Task: estimate the r2SCAN meta-GGA result for NaYbP2S6 [P-1].
Answer: magnetic moment 0.1 μB per atom

Q: What does RPBE give for CdI2-type cobalt dibromide (remark: in its own antiferromagnetic order)?
A: The magnetic moment is 0.0 μB per atom.

Q: What does PBE0 give for CuHg(SeO3)2 [P2_1/c] (remark: in its own antiferromagnetic order)?
A: The magnetic moment is 0.0 μB per atom.

Task: estimate the vdW-DF2 result for Rh2FeSn [I4/mmm].
Answer: magnetic moment 1.0 μB per atom
As measured, it has a saturation moment per atom of 0.76 μB (tetragonally distorted Heusler, from low-field study).

Task: estimate the HSEsol result for EuF3 [Pnma].
Answer: magnetic moment 1.5 μB per atom

Q: What does RPBE give for tetragonal triuranium silicide?
A: The magnetic moment is 0.0 μB per atom.

Q: What does optB88-vdW give for Ti2Ga [P6_3/mmc]?
A: The magnetic moment is 0.0 μB per atom.

Task: estimate the PBE0 result for TiNiSb [F-43m] (remark: in its own antiferromagnetic order).
Answer: magnetic moment 0.0 μB per atom